Simulation summary

Au₂EuGe₂(100) slab (space group #139), 6.6 Å thin film | DFT-HSE06 | vacuum work function 4.23 eV
SSb₂Te₂ (space group #10), sheet, 1-layer-thick film | DFT (LDA) | calculated lowest direct bandgap 0.755 eV
CsNO₃Os (space group #62) | DFT-HSE06 | formation energy from the elements -0.86 eV per atom
Ge₄Pd₄SSe₃ (space group #1) | DFT-r2SCAN | formation energy referenced to the Pca21 phases of PdGeS and PdGeSe 6.545 meV atom⁻¹